Computed values

According to r²SCAN on HSE06 geometries, W on Zr's site in monoclinic ZrO2 (P21/c) (charge -1, spin 3/2, about C1 symmetry, nucleus: O with 3 Zr at 2.09 to 2.16 Å, 2.76 Å from the atom with the most spin) (remark: in a test radical the isotropic part was over 25% off the all-electron value) has an isotropic ¹⁷O hyperfine coupling a of -14.3 MHz and an axial ¹⁷O hyperfine coupling b (A∥ = a + 2b) of -1.64 MHz. At the DD-PBE0 on HSE06 geometries level, a complex of a Hf atom occupying an Al lattice site and a Ga atom occupying an Al lattice site (Hf(Al)–Ga(Al)) in α-Al2O3 (charge 0, spin 1/2, about C3 symmetry, nucleus: O with 2 Al at 1.80 Å and 1 Hf at 2.04 Å, 2.42 Å from the atom with the most spin, mean of 3 alike) (remark: this charge is never the stable one) shows an isotropic ¹⁷O hyperfine coupling a of -58.1 MHz, an axial ¹⁷O hyperfine coupling b (A∥ = a + 2b) of -15.0 MHz, a quadrupole coupling eQVzz/h of ¹⁷O of -3.00 MHz and a net spin on the atom (in its Voronoi cell) of 0.102 electrons. According to DD-PBE0 on HSE06 geometries, Ba on Hf's site next to Nb on Hf's site in monoclinic HfO2 (P21/c) (charge 0, spin 1/2, about C1 symmetry, nucleus: O with 3 Hf at 2.05 to 2.12 Å, 2.66 Å from the atom with the most spin) (remark: this charge is never the stable one) has an isotropic ¹⁷O hyperfine coupling a of -5.94 MHz, an axial ¹⁷O hyperfine coupling b (A∥ = a + 2b) of -4.11 MHz, a quadrupole coupling eQVzz/h of ¹⁷O of -0.67 MHz and a net spin on the atom (in its Voronoi cell) of 0.023 electrons.